Computed values

Task: estimate the rev-vdW-DF2 result for the surface dissociation step CH3CC* + * → CH2CC* + H* on Co/Si-terminated CoSi2(110).
Answer: transition-state C–H bond length for the bond being broken 1.70 Å, magnitude of the imaginary frequency at the transition state in the rigid-slab approximation 813 1/cm, net Bader charge on the adsorbate in the activated complex -1.61 e and zero-point energy correction to the forward activation energy -0.16 eV

Task: estimate the rev-vdW-DF2 result for the step in which adsorbed Rh(CH2CHCH2)(CO)2 and adsorbed O react to give adsorbed Rh(CH2CHCH)(CO)2 and adsorbed OH on Rh(100).
Answer: transition-state C–H bond length for the bond being broken 1.38 Å, dTS(H-O), forming bond 1.20 Å, magnitude of the imaginary frequency at the transition state in the rigid-slab approximation 1341 1/cm, net Bader charge on the adsorbate in the activated complex -1.11 e and zero-point energy correction to the forward activation energy -0.15 eV

Q: What does rev-vdW-DF2 give for the reaction Ru(EtCp)(dmpd)* + O* → Ru(cyclo[C(CH2CH3)CCHCHCH])(dmpd)* + OH* on Ru(10-15) precovered with 5.9 O per nm² (1.69 nm² cell, dmpd: 2,4-dimethylpentadienyl) (remark: the barrier may be far too high, as the path may not begin at the reactant's lowest pose; the layer rearranges into a higher form than its reference, and a lower one may exist; the search may have missed a lower arrangement of the layer)?
A: The transition-state C–H bond length for the bond being broken is 1.28 Å, the dTS(H-O), forming bond is 1.27 Å, the magnitude of the imaginary frequency at the transition state in the rigid-slab approximation is 1059 1/cm, the net Bader charge on the adsorbate in the activated complex is -0.86 e and the zero-point energy correction to the forward activation energy is -0.23 eV.

Q: What does rev-vdW-DF2 give for the surface dissociation step CH3CH(CH3)CH(CH3)CH3* + * → CH3CH(CH3)C(CH3)CH3* + H* on Al/Ru-terminated RuAl(110)?
A: The transition-state C–H bond length for the bond being broken is 1.65 Å, the magnitude of the imaginary frequency at the transition state in the rigid-slab approximation is 902 1/cm, the net Bader charge on the adsorbate in the activated complex is -0.21 e and the zero-point energy correction to the forward activation energy is -0.15 eV.

Q: What does rev-vdW-DF2 give for CH3OH(ads) → CH2OH(ads) + H(ads) on Mo(110) at a CH2CHCHCH2 precoverage of 1.8 nm⁻² (1.12 nm² cell) (remark: the layer has a lower arrangement that the search missed)?
A: The transition-state C–H bond length for the bond being broken is 1.46 Å, the magnitude of the imaginary frequency at the transition state in the rigid-slab approximation is 1096 1/cm, the net Bader charge on the adsorbate in the activated complex is -0.40 e and the zero-point energy correction to the forward activation energy is -0.18 eV.

Q: What does rev-vdW-DF2 give for dissociation of adsorbed CH into C* and H* on Ir(100)?
A: The transition-state C–H bond length for the bond being broken is 1.46 Å, the magnitude of the imaginary frequency at the transition state in the rigid-slab approximation is 961 1/cm, the net Bader charge on the adsorbate in the activated complex is -0.49 e and the zero-point energy correction to the forward activation energy is -0.14 eV.

Task: estimate the rev-vdW-DF2 result for the surface reaction CH2N* → HCN* + H* over θ-CuAl2(101) (Al/Cu termination).
Answer: transition-state C–H bond length for the bond being broken 1.86 Å, magnitude of the imaginary frequency at the transition state in the rigid-slab approximation 663 1/cm, net Bader charge on the adsorbate in the activated complex -2.66 e and zero-point energy correction to the forward activation energy -0.17 eV

Task: estimate the rev-vdW-DF2 result for the reaction Pt(CH3)2(CO)2* + O* → Pt(CH2)(CH3)(CO)2* + OH* on Pt(111).
Answer: transition-state C–H bond length for the bond being broken 1.34 Å, dTS(H-O), forming bond 1.28 Å, magnitude of the imaginary frequency at the transition state in the rigid-slab approximation 1441 1/cm, net Bader charge on the adsorbate in the activated complex -0.61 e and zero-point energy correction to the forward activation energy -0.20 eV

Task: estimate the rev-vdW-DF2 result for the reaction Ni(CH2CHCH2)(Cp)* → Ni(cyclo[CCHCHCHCH])(CH2CHCH2)* + H* on Al/Ni-terminated NiAl(110) precovered with 2.1 CH3CH(CH2)CH3 per nm² (0.94 nm² cell).
Answer: transition-state C–H bond length for the bond being broken 1.61 Å, magnitude of the imaginary frequency at the transition state in the rigid-slab approximation 955 1/cm, net Bader charge on the adsorbate in the activated complex -0.30 e and zero-point energy correction to the forward activation energy -0.19 eV

Q: What does rev-vdW-DF2 give for the elementary step CH3C(CH2)CH2* → CH3C(CH)CH2* + H* on the Al/Cu-terminated η2-CuAl(001) surface, with cell axes ordered b < c < a?
A: The transition-state C–H bond length for the bond being broken is 1.68 Å, the magnitude of the imaginary frequency at the transition state in the rigid-slab approximation is 829 1/cm, the net Bader charge on the adsorbate in the activated complex is -1.59 e and the zero-point energy correction to the forward activation energy is -0.21 eV.